Calculated properties

r²SCAN run on InSc3Cu3Ba3O12 (I222) finished: effective density of valence states at 300 K = 1.3e+20 per cm³, distance to the next valence band of its spin = 0.00 eV, distance to the valence top of the other spin = 0.89 eV
r²SCAN+U run on CaMnSe2O8 (R-3) finished: effective density of valence states at 300 K = 4.5e+20 per cm³, distance to the next valence band of its spin = 0.05 eV, distance to the valence top of the other spin = 1.48 eV